DFT results

germanium(IV) sulfide (space group I-42d), +2% equibiaxial strain in (100)
functional: GLLB-SC
remark: doubtful
harmonic mean of the directional hole effective masses: 0.783 m_e

gamma-lead tetragermanate, uniaxial strain ∥ [100]: +2.4%
functional: LAK
remark: doubtful
harmonic mean of the directional hole effective masses: 3.078 m_e

RbMgAgTe$_{2}$ (space group I-4m2)
functional: HSE06
remark: doubtful
harmonic mean of the directional hole effective masses: 0.875 m_e

Sr6N2BiAs (space group Fm-3m)
functional: PBEsol
remark: doubtful: the gap is so narrow that the bands may be inverted
harmonic mean of the directional hole effective masses: 0.146 m_e